DFT results

* Al<sub>5</sub>RhY (P4/mmm), neutral Al<sub>Y</sub>, calculated in a cell of 56 atoms: r2SCAN meta-GGA density of electronic states g(E) within roughly 0.4 eV on either side of the Fermi level 0.275 states/eV per atom
* Co<sub>6</sub>Zr<sub>2</sub>B (Fm-3m), neutral Vac<sub>B</sub>, calculated in a cell of 36 atoms: r2SCAN+rVV10 density of electronic states g(E) within roughly 0.4 eV on either side of the Fermi level 0.577 states/eV per atom, spin polarization near the Fermi level -73.78 %, total spin moment m<sub>s</sub> of the cell 13.88 μB, maximum spin magnetic moment on a single atom 1.014 μB
* Zn<sub>5</sub>AgPt<sub>4</sub> (P4/mmm): r2SCAN meta-GGA density of electronic states g(E) within roughly 0.4 eV on either side of the Fermi level 0.231 states/eV per atom
* CuNiScMg (F-43m), Hf<sub>Sc</sub>, on 1 of 8 sublattice sites: HSE06 hybrid DFT density of electronic states g(E) within roughly 0.4 eV on either side of the Fermi level 0.525 states/eV per atom
* SnFe<sub>3</sub> (P6<sub>3</sub>/mmc), Pt<sub>Fe</sub>, on 1 of 18 sublattice sites: DFT (PBEsol) density of electronic states g(E) within roughly 0.4 eV on either side of the Fermi level 0.804 states/eV per atom, spin polarization near the Fermi level -29.26 %, total spin moment m<sub>s</sub> of the cell 38.05 μB, maximum spin magnetic moment on a single atom 2.349 μB
* Au<sub>2</sub>Ca<sub>3</sub>Sr<sub>4</sub> (C2/m): OFR2 density of electronic states g(E) within roughly 0.4 eV on either side of the Fermi level 0.960 states/eV per atom
* AlY<sub>2</sub>LaC (P4/mmm), neutral Al<sub>La</sub>, calculated in a cell of 40 atoms: DFT (PBEsol) density of electronic states g(E) within roughly 0.4 eV on either side of the Fermi level 0.586 states/eV per atom
* Nb<sub>5</sub>Si<sub>4</sub> (P6<sub>3</sub>/mcm), neutral Vac<sub>Si</sub> (8-fold site), calculated in a cell of 36 atoms: HSE06 hybrid DFT density of electronic states g(E) within roughly 0.4 eV on either side of the Fermi level 0.378 states/eV per atom
* GaAl<sub>9</sub>Mn<sub>3</sub> (C2/m), intermediate pair: HISS density of electronic states g(E) within roughly 0.4 eV on either side of the Fermi level 0.301 states/eV per atom, spin polarization near the Fermi level -2.69 %, total spin moment m<sub>s</sub> of the cell 17.33 μB, maximum spin magnetic moment on a single atom 3.379 μB
* Zn<sub>7</sub>Ru<sub>9</sub>Sb<sub>8</sub> (Fm-3m): DFT-LDA density of electronic states g(E) within roughly 0.4 eV on either side of the Fermi level 0.642 states/eV per atom
* Ir<sub>3</sub>Ba<sub>2</sub>O<sub>9</sub> (I23), Rb<sub>Ba</sub>, on 1 of 4 sublattice sites: r2SCAN meta-GGA density of electronic states g(E) within roughly 0.4 eV on either side of the Fermi level 0.532 states/eV per atom
* ZnCa<sub>3</sub> (Cmcm), Hf<sub>Ca</sub> (6-fold site), on 1 of 18 sublattice sites: optB88-vdW density of electronic states g(E) within roughly 0.4 eV on either side of the Fermi level 1.105 states/eV per atom
* GaCu<sub>2</sub>Pt<sub>5</sub> (Pbam): HSE06 hybrid DFT density of electronic states g(E) within roughly 0.4 eV on either side of the Fermi level 0.405 states/eV per atom
* MoCo3Si5 (I-4m2), Ir substituting for Co (next to 8 Si), 1 in 12: r2SCAN meta-GGA density of electronic states g(E) within roughly 0.4 eV on either side of the Fermi level 0.264 states/eV per atom
* La2PdCu3Al4 (P-4m2): r2SCAN+SOC density of electronic states g(E) within roughly 0.4 eV on either side of the Fermi level 0.615 states/eV per atom
* Sn<sub>2</sub>In<sub>6</sub>AgAu<sub>7</sub> (Pmm2), Bi<sub>Sn</sub> (next to 2 Ag and 5 Au), on 1 of 4 sublattice sites: DFT (PBEsol) density of electronic states g(E) within roughly 0.4 eV on either side of the Fermi level 0.324 states/eV per atom
* Pd<sub>2</sub>TiSc (P4/mmm), neutral Vac<sub>Ti</sub>, calculated in a cell of 32 atoms: DFT (PBEsol) density of electronic states g(E) within roughly 0.4 eV on either side of the Fermi level 1.060 states/eV per atom
* Mo<sub>6</sub>VTi (P4/mmm): HSE06 hybrid DFT density of electronic states g(E) within roughly 0.4 eV on either side of the Fermi level 0.511 states/eV per atom
* BiZnCoLa<sub>2</sub> (P4/mmm), neutral Zn<sub>Bi</sub>, calculated in a cell of 30 atoms: DFT (PBEsol) density of electronic states g(E) within roughly 0.4 eV on either side of the Fermi level 0.522 states/eV per atom
* D022 Al<sub>3</sub>Ta, Zr<sub>Ta</sub>, with 11.1% zirconium: OFR2 density of electronic states g(E) within roughly 0.4 eV on either side of the Fermi level 0.199 states/eV per atom
* V2Ir3Zn (P4/mmm), Al substituting for Zn, 1 in 4: HSEsol density of electronic states g(E) within roughly 0.4 eV on either side of the Fermi level 0.619 states/eV per atom
* Co<sub>2</sub>MnGe (Fm-3m): DFT (PBEsol) density of electronic states g(E) within roughly 0.4 eV on either side of the Fermi level 0.402 states/eV per atom, maximum spin magnetic moment on a single atom 2.982 μB; vs measured: ordered moment 3.6 μB (L21, for Mn)
* D03 AlFe<sub>3</sub>: HSE06 hybrid DFT density of electronic states g(E) within roughly 0.4 eV on either side of the Fermi level 0.477 states/eV per atom, spin polarization near the Fermi level -52.07 %, maximum spin magnetic moment on a single atom 3.180 μB; vs measured: ordered moment 1.46 μB (D03, for Fe, Fe1 site)
* A15 AuTa<sub>3</sub> (Pm-3n), Pt<sub>Au</sub>, on 1 of 8 sublattice sites: r2SCAN+SOC density of electronic states g(E) within roughly 0.4 eV on either side of the Fermi level 0.995 states/eV per atom
* PbMgCs<sub>2</sub>AsP (Pmm2): DFT (PBEsol) density of electronic states g(E) within roughly 0.4 eV on either side of the Fermi level 0.223 states/eV per atom, enthalpy of mixing ΔH<sub>mix</sub> from the P-4m2 end members Cs<sub>2</sub>MgPbP<sub>2</sub> and Cs<sub>2</sub>MgPbAs<sub>2</sub> 0.231 meV/atom
* Ga<sub>2</sub>IrZr (Cmcm), Mo<sub>Zr</sub>, on 1 of 8 sublattice sites: HSE06 hybrid DFT density of electronic states g(E) within roughly 0.4 eV on either side of the Fermi level 0.277 states/eV per atom
* Ga<sub>2</sub>RhSc<sub>3</sub> (P4/mmm), neutral Vac<sub>Ga</sub>, calculated in a cell of 24 atoms: SOGGA density of electronic states g(E) within roughly 0.4 eV on either side of the Fermi level 0.563 states/eV per atom
* In<sub>2</sub>CuS<sub>2</sub>Se<sub>2</sub> (C2), neutral Se<sub>Cu</sub>, calculated in a cell of 35 atoms: HSE06 hybrid DFT density of electronic states g(E) within roughly 0.4 eV on either side of the Fermi level 0.401 states/eV per atom
* Ni<sub>8</sub>Ru (I4/mmm), neutral Vac<sub>Ni</sub> (next to 10 Ni and 2 Ru), calculated in a cell of 27 atoms: r2SCAN meta-GGA density of electronic states g(E) within roughly 0.4 eV on either side of the Fermi level 0.966 states/eV per atom, spin polarization near the Fermi level -55.94 %, total spin moment m<sub>s</sub> of the cell 22.03 μB, maximum spin magnetic moment on a single atom 1.693 μB
* InTi<sub>4</sub>C<sub>2</sub>P (P-6m2): DFT (PBEsol) density of electronic states g(E) within roughly 0.4 eV on either side of the Fermi level 0.499 states/eV per atom
* V4CrMn (P4/mmm): DFT (PBEsol) density of electronic states g(E) within roughly 0.4 eV on either side of the Fermi level 0.886 states/eV per atom
* In<sub>7</sub>Pd<sub>2</sub>Sc (I4/mmm), neutral C<sub>i</sub>, calculated in a cell of 30 atoms: r2SCAN+D3(BJ)-ATM density of electronic states g(E) within roughly 0.4 eV on either side of the Fermi level 0.333 states/eV per atom